{"compound": "polar-phase HfO2 with a vacant 4-coordinated lattice site at Δμ(O) = −2 eV", "method": "VASP (PBEsol, Makov-Payne)", "depth of the first electron [eV]": 1.94, "relaxation energy of the first electron [eV]": 1.15, "optical depth of the first electron [eV]": 3.09, "binding energy [eV]": 0.000}
{"compound": "tin diselenide", "space_group": "P-3c1, no. 165", "method": "r²SCAN+rVV10", "theoretical band gap [eV]": 1.00, "measured": "SnSe2 (P-3m1): band gap = 1.02 eV"}
{"compound": "H2N–Si–Si(O)–OCH3 dimer-terminated surface", "method": "r²SCAN ΔSCF with a full core hole", "O 1s shift [eV]": -0.04, "Si 2p shift of the left atom [eV]": 0.52}
{"compound": "Al/ZnSe(3 ML)/Ge(110)", "method": "Our DFT code (PBE)", "electron barrier [eV]": 0.925, "log10 of the density of mid-gap states [per eV and cm²]": 13.11, "work of separation [J/m²]": 0.818}